C (space group No. 227), Mg at a substitutional site complexed with a C self-interstitial (Mg(C)–C(i)), charge -1, spin 1/2, about Cs symmetry, nucleus: C with 4 C at 1.41 to 1.60 Å and 1 Mg at 2.31 Å, 1.41 Å from the atom with the most spin by DD-PBE0 on HSE06 geometries => A_iso(¹³C) -25.5 MHz, b(¹³C) (where A∥ = a + 2b) -1.10 MHz, integrated spin magnetization in the atom's Voronoi volume -0.001 electrons